DFT results

| crystal | symmetry | method | remark | result |
|---|---|---|---|---|
| LaAu2In4 | Pnma | r²SCAN | - | real part of the relative permittivity at 633 nm -5.3; imaginary permittivity ε″ at 633 nm 30 |
| Ca2LaS3 | Immm | r²SCAN | - | ε_2 at 0.5 eV excluding the intraband (Drude) term 0.73; ε_2 at 0.75 eV excluding the intraband (Drude) term 1.8; ε_2 at 1 eV excluding the intraband (Drude) term 1.3; ε_2 at 1.25 eV excluding the intraband (Drude) term 0.74; ε_2 at 1.5 eV excluding the intraband (Drude) term 0.45; ε_2 at 2 eV excluding the intraband (Drude) term 1.5 |
| Y6AsTe5 | C2/m | r2SCAN+rVV10 | metallic, and in good metals electrons carry most of the heat | K/G 2.03; longitudinal speed of sound 4.24 km s⁻¹; transverse speed of sound 2.31 km s⁻¹; average speed of sound 2.58 km s⁻¹; θ_Debye 252 K; minimum phonon thermal conductivity 0.53 W/m-K |
| NdRuAsO | P4/nmm | r²SCAN | - | unscreened Drude plasma frequency ħω_p 2.68 eV; lowest principal unscreened plasma frequency 0.34 eV; lowest-energy plasmon 16.15 eV; solar absorptance of an opaque sample 61 %; daylight transmittance of a 10 nm film 27 %; width of the photon-energy range with hyperbolic dispersion 0.30 eV |